Calculated properties

* TaNb2W3 (101) in P4/mmm, 12.2 Å film: HSE03 computed electronic band gap 0.00 eV
* Sc2AlSi2 in P4/mbm, germanium substitutional on aluminum, 1 in 6: HSE06 density of states N(E) averaged over approximately EF ± 0.4 eV 0.325 states/eV per atom
* La2RhSn4 (010) in Amm2, 6.9 Å film: PBEsol (remark: doubtful: the cell's symmetry or starting geometry may have kept it from a lower structure) density of states N(E) averaged over approximately EF ± 0.2 eV 0.908 states/eV per atom
* Pb3SSe2 in P2_1/m: r2SCAN heat of formation -0.68 eV atom⁻¹
* LiNbO3-type ZnTiO3, iridium substitutional on zinc, 1 in 8: r2SCAN substitutional energy 4.03 eV
* Ca2H3Br in P-3m1: LDA (remark: doubtful: it includes the strain energy of another functional's geometry) heat of formation -1.17 eV atom⁻¹
* Y2PtN2 in I4/mmm, neutral Pt interstitial, 25-atom cell, from the pure elements: r2SCAN E_f 4.60 eV
* Fe14CoPt in Pm-3m, neutral vacant iron site (site 2 of 3), 32-atom cell, from the pure elements: r2SCAN E_f 2.15 eV
* HfZr2TiN4 in P3m1, (11-20) surface, 6.2 Å film: rev-vdW-DF2 (remark: doubtful: it includes the strain energy of another functional's geometry) γ_surf 2.74 J m⁻²
* CaLaSe2 in I4_1/amd, neutral vacant selenium site, 32-atom cell, from the pure elements: HSE06 (remark: doubtful: it includes the strain energy of another functional's geometry) E_f 4.86 eV
* TaPt2S2Se4 in Cm, sheet, 1 layer: HISS computed electronic band gap 0.00 eV
* PtCu6 in R-3: MS0 (remark: doubtful: it includes the strain energy of another functional's geometry) heat of formation -0.07 eV atom⁻¹
* CrIr2 in P-62m: PBEsol density of states N(E) averaged over approximately EF ± 0.4 eV 0.941 states/eV per atom
* La6ZnBi2 (10-10) in P-62m, 22.4 Å film: PBEsol γ_surf 0.92 J m⁻²
* La3YSc2O9 in Cm: r2SCAN+rVV10 computed largest gap near EF 4.070 eV, computed HOMO-LUMO gap 4.070 eV
* ZrGaAl2 in I4/mmm, tin substitutional on gallium, 1 in 9: r2SCAN density of states N(E) averaged over approximately EF ± 0.4 eV 0.290 states/eV per atom
* RhPd3As8 in R-3: SevenNet-0 (machine-learned potential) (remark: without LO-TO splitting) highest Γ-point phonon frequency 239 1/cm
* BaMgAg, (001) film, about 9 Å thick (on the ordered crystal's own axes), with Ca for the outermost Ba: r2SCAN work function φ 2.81 eV
* L21 MnCo2Sn: PBEsol+DMFT highest long-lived on-site d-electron moment in the paramagnetic (PM) phase 3.562 Bohr magnetons, max. d-shell μ_inst 3.709 Bohr magnetons
* FeAl5 in I4/mcm, neutral aluminum-on-iron antisite, 24-atom cell, Al-rich: r2SCAN E_f 0.66 eV
* Sr2Pd4GeBi3 in P-4m2, neutral Pd-on-Bi antisite (4-fold site), 30-atom cell, from the pure elements: MACE-MPA-0 (machine-learned potential) E_f 0.48 eV
* Y2Sc2InN5 in C2: HSE06 heat of formation -1.52 eV atom⁻¹
* Zr3In2Al (110) in P4/mmm, 8.7 Å film: r2SCAN+SOC computed electronic band gap 0.00 eV
* TiIrZn2 in F-43m: optPBE-vdW density of states N(E) averaged over approximately EF ± 0.2 eV 0.779 states/eV per atom, mean Fermi velocity ⟨vF⟩ 3.134 10⁵ m/s
* HfTa5C5 in C2/m, neutral nitrogen in an interstitial position, 33-atom cell, from the pure elements: PBEsol E_f -1.83 eV
* TaSi2 in P3_112, magnesium substitutional on tantalum, 1 in 9: PET-OMAD-S (machine-learned potential) substitutional energy 2.79 eV
* IrBi2 in C2/m: PBEsol volume per atom 25.2 Å³/atom
* Sr2Zn3O5, film, in (010) orientation,, about 8 Å thick (on the ordered crystal's own axes), with Hg for the outermost Zn: HSE06 computed smallest direct gap 2.072 eV
* Fe3Co2Ni7 in Amm2: PBEsol lattice parameter along the a axis 3.468 Å, unit cell dimension b 14.82 Å, c 4.944 Å
* NiAs-type SnCu, magnesium substitutional on tin, 1 in 16: r2SCAN density of states N(E) averaged over approximately EF ± 0.4 eV 0.312 states/eV per atom
* CaGa2As2O7 in R32, neutral vacant oxygen site (2-fold site), 36-atom cell, from the pure elements: SevenNet-0+D3(BJ) (machine-learned potential) E_f 3.18 eV
* In6N3PAs2 in P31m: PBEsol elastic Debye temperature θD 253.3 K